At the PBEsol level, AgCo₄Ni₃ (P3m1) (-0.75% isotropic strain within the (0001) plane) shows a N(E) within ~0.2 eV of E_F of 1.031 states/eV per atom, a spin polarization near the Fermi level of -67.09 %, a largest local spin magnetic moment μ_spin of 1.717 μB, a strain-induced change in total energy of 1.871 meV/atom and a direction-averaged in-plane stress σ_ip (positive for tension) of -3.677 GPa.